Task: estimate the hybrid DFT (HSE06) result for B on Si's site next to interstitial Cu in alpha-quartz SiO2 (space group P3221) (charge -1, spin 1/2, about C2 symmetry, nucleus: Cu with 2 O at 2.07 Å and 1 Si at 2.34 Å, part of the defect and with the most spin) (remark: transition-metal guests' couplings missed their lab check; this charge is never the stable one; much of the isotropic part may be the PAW potential's error; the orbital term is left out, and may be large).
Answer: isotropic ⁶³Cu hyperfine coupling a 3214 MHz